Simulation summary

* TiVO4 (I-4m2), +0.5% uniaxial strain along [001]: PBE+U average DOS within approximately ±0.2 eV of the Fermi level 0.605 states/eV per atom, DOS spin polarization near EF 100 %, largest single-site spin moment (m_max) 1.122 μ_B